Calculated properties

ZnSc$_{2}$Se$_{4}$ [Pnma], (101) surface plane
functional: r2SCAN
ionization potential: 5.6 eV

Sc$_{5}$Hf$_{2}$Ta$_{3}$Os$_{10}$ [R$\bar{3}$m]
functional: r2SCAN
net moment: 0.0 μB per atom